DFT results

Within r²SCAN, the recoil ejection of HfF from the surface of initially clean m-HfO2(-111) carrying 0.8 added HF per nm² (HfF incl. shared ligands, outward surface-normal kick, 6 Hf-O, 1 F-Hf surface bonds, Hf 1.71 Å below the top atom, 1.31 nm² cell, 0 K) is found to have a mean length of its Hf-O bonds to the surface before the kick of 2.17 angstrom, a F–Hf bond length to the surface before the recoil of 2.14 angstrom, a Hf-F interatomic distance within the group, before the kick of 2.15 angstrom, a net Bader (AIM) charge on the group in the pre-recoil state of 1.93 e, a QTAIM charge of the kicked Hf atom prior to the kick of 2.69 e and an average Bader charge on the bonded Hf neighbours prior to recoil of 2.65 e.